PdNi<sub>5</sub> (P2/m), (001) facet, d<sub>slab</sub> = 6.1 Å by r2SCAN -> electronic DOS in a window of about ±0.2 eV centered on the Fermi energy 1.050 states/eV per atom, spin polarization near the Fermi level -74.64 %, highest spin magnetic moment among all atomic sites 0.880 Bohr magnetons
NbPt2 (Immm), (001) surface, 8.5 Å film by LDA -> WF 5.55 eV
TaWSi<sub>4</sub>, (010)-oriented film, ~8 Å slab cut parallel to {001} of the tetragonal parent structure, with As occupying the outermost Si sites by PBE -> WF 4.68 eV
Na2AuAs (Cmcm), neutral Na vacancy, 32-atom cell by PBE -> average nearest-neighbor outward relaxation at the defect site -0.063 Å, maximum host-atom displacement 0.378 Å
ordered HfS<sub>0.5</sub>Se<sub>1.5</sub> (Pm), 2D sheet, N = 3 layers by LDA -> electron band mass 0.35 m_0
W<sub>4</sub>Mo<sub>3</sub> (I4/mmm) by EAM (force field) -> mean atomic volume 15.9 Å³ per atom
CdF2, sheet by HSE06 -> electron affinity 4.41 eV
rhombohedral Al<sub>4</sub>C<sub>3</sub>, (11-20) facet, d<sub>slab</sub> = 6.7 Å by PBEsol -> IP 4.79 eV
Zr<sub>2</sub>TaNbN<sub>4</sub> (P-6m2), neutral C interstitial, 32-atom supercell, referenced to the pure elements by PET-MAD-S 1.6 (machine-learned potential) -> formation enthalpy 5.37 eV
ordered Zr<sub>0.5</sub>Ti<sub>0.5</sub>O<sub>2</sub> (Pmma), (100) facet, d<sub>slab</sub> = 3.9 Å by PBE -> electron affinity 4.34 eV
3R-CuInO<sub>2</sub>, Co atom occupying an In lattice site, sublattice concentration 1/7 by r2SCAN -> substitution energy 1.95 eV
ZrAl<sub>3</sub>, (100)-oriented film, ca. 8 Å thick, outermost aluminum exchanged for iridium by LDA -> WF 4.48 eV
Ta<sub>2</sub>HfNbCo<sub>6</sub>Ga<sub>2</sub> (P3m1) by MACE-MPA-0 (machine-learned potential) -> Hill-averaged shear modulus G<sub>H</sub> 62.30 GPa, isotropic Young's modulus in the Voigt–Reuss–Hill (VRH) scheme 167.3 GPa, maximum zone-centre vibrational frequency of the computational cell 298.7 cm-1, TaNbCo<sub>3</sub>Ga–TaHfCo<sub>3</sub>Ga mixing energy (P-6m2 endmembers as reference) -0.158 meV atom⁻¹
FeCoNi (I4mm), Mn atom occupying a Co lattice site, sublattice concentration 1/9 by PBEsol -> lattice parameter along the a axis 2.453 Å, unit-cell edge length c 10.73 Å, average distance from the dopant site to its 12 nearest neighbors 2.497 Å, relative change in volume per atom 0.855 %
ordered NiGe<sub>0.5</sub>Si<sub>0.5</sub> (P2<sub>1</sub>), (100) facet, d<sub>slab</sub> = 4.5 Å by PBE -> WF 4.55 eV
TiSb<sub>2</sub> (I4/mcm), neutral missing Sb atom, supercell of 24 atoms, under titanium-rich conditions by PBEsol -> formation enthalpy 1.85 eV
ordered Sc<sub>0.5</sub>Al<sub>0.5</sub>N (Cm) by PET-OMAD-S (machine-learned potential) (remark: doubtful: it relaxed to a cell whose proportions differ from the given one's by over 8%) -> AlN–ScN mixing energy (P63mc endmembers as reference) 112.3 meV atom⁻¹
tetragonal WO<sub>3</sub> (P4/nmm), Ta atom occupying a W lattice site, 12.5% Ta-doped by PBE -> lattice parameter along the a axis 5.395 Å, unit-cell edge length c 3.972 Å, average distance from the dopant site to its 5 nearest neighbors 1.948 Å, relative change in volume per atom 0.801 %
ordered Si<sub>0.5</sub>Sn<sub>0.5</sub> (Imm2), (100) facet, 8.4 Å film with H-terminated surfaces by SCAN (remark: doubtful: it includes the strain energy of another functional's geometry) -> surface energy referenced to the bulk and molecular H<sub>2</sub> 0.206 J/m^2
Ga3As2Sb (Imm2), (010) surface, 18.6 Å film by HSE06@PBE -> IP 4.82 eV
NaCu<sub>4</sub>Sb<sub>2</sub> (R-3m), (11-20) facet, d<sub>slab</sub> = 10.7 Å by r2SCAN -> WF 4.28 eV
SiGe (P3m1), (11-20) surface, 3.9 Å film, hydrogen-capped by HSE06 -> calculated band gap 2.88 eV [experiment: Si0.5Ge0.5 (alloy, amorphous): optical gap = 1.45 eV (film, hydrogenated a-Si,Ge:H, about 50 at.% Ge, glow discharge, Tauc plot)]
BiSbSeTe<sub>2</sub> (Cm) by PBEsol -> minimum nearest-neighbour distance 2.747 Å
TiTaGe<sub>2</sub> (Amm2) by PBE -> electronic DOS in a window of about ±0.2 eV centered on the Fermi energy 0.461 states/eV per atom, average Fermi velocity 5.904 10⁵ m/s
CoNiCu (P3m1), (11-20) facet, d<sub>slab</sub> = 6.2 Å by PBEsol -> surface energy per unit area 2.46 J/m^2
NbSSe (R3m), P atom occupying a S lattice site, 14.3% P-doped by GFN1-xTB (tight binding) -> electronic DOS in a window of about ±0.4 eV centered on the Fermi energy 0.908 states/eV per atom
InCu<sub>3</sub>O<sub>2</sub> (R-3m) by PBEsol (remark: doubtful) -> enthalpy of formation -0.44 eV per atom
GaAlNP (P3m1), (11-20) facet, d<sub>slab</sub> = 7.0 Å by LDA -> calculated band gap 1.21 eV
ordered InSe<sub>0.25</sub>S<sub>0.75</sub> (Pm-3m) by LDA (remark: doubtful: it includes the strain energy of another functional's geometry) -> InSe–InS mixing energy (Fm-3m endmembers as reference) 8.163 meV atom⁻¹
chalcopyrite AgAlS2 (I-42d), As substituting for S, 1 in 16 by PBEsol -> total magnetization of the cell 0.998 Bohr magnetons, highest spin magnetic moment among all atomic sites 0.225 Bohr magnetons
Ge11Si (P1), In substituting for Ge (site 3 of 11), 1 in 22 by PBEsol -> lattice parameter along the a axis 4.030 Å, b-axis lattice constant 6.939 Å, unit-cell edge length c 10.68 Å, average distance from the dopant site to its 4 nearest neighbors 2.560 Å, relative change in volume per atom 1.740 %
LiSrB3S6 (Cc) by PBE+D3 -> electron band mass 1.98 m_0